According to DFT-PBEsol, tetragonal Mg4ZnGa (P4/mmm, no. 123) (-1.5% [100] uniaxial strain) has a cell volume per atom of 19.5 Å3/atom.
According to DFT (LDA), orthorhombic Cu2InBi (Pmm2, no. 25) has a cell volume per atom of 18.9 Å3/atom.
At the DFT (r2SCAN) level, rhombohedral In3Ga3PAs5 (R3, no. 146) (+0.5% [0001] uniaxial strain) shows a cell volume per atom of 25.2 Å3/atom.
According to DFT (r2SCAN), monoclinic Ag4CuNiSn2 (Pm, no. 6) (-1% [100] uniaxial strain) has a cell volume per atom of 17.1 Å3/atom.
At the PET-OMAD-S (machine-learned potential) level, rhombohedral Hf2V3Rh (R-3m, no. 166) (-1% isotropic strain within the (0001) plane) shows a cell volume per atom of 15.6 Å3/atom.
At the MACE-MPA-0 (machine-learned potential) level, trigonal Pd3In2 (P-3m1, no. 164) shows a cell volume per atom of 19.7 Å3/atom.
At the SevenNet-l3i5 (machine-learned potential) level, vacancy-ordered double perovskite Rb2SeBr6 (-1.2% [111] uniaxial strain) shows a cell volume per atom of 35.5 Å3/atom.
At the rVV10 level, triclinic C5H4N2O3Se2 (P-1, no. 2) (1.5 GPa) shows a cell volume per atom of 11.0 Å3/atom.